Computed values

Ti6In6P2N (C2/m) | r2SCAN meta-GGA | D_calc: 6.127 g/cm³ | nearest-neighbor distance averaged over all atoms: 2.437 Å | a-axis length: 5.758 Å | b: 9.977 Å | lattice constant c: 10.11 Å | ∠(a, c) of the conventional cell: 101.0 °
Hf5NbN6 (P-6m2) | r2SCAN meta-GGA | a-axis length: 3.112 Å | lattice constant c: 16.37 Å